DFT results

1. Mo₆BaKS₆ (P6̄): PET-OMAD-S (machine-learned potential) atomic volume 20 A^3/atom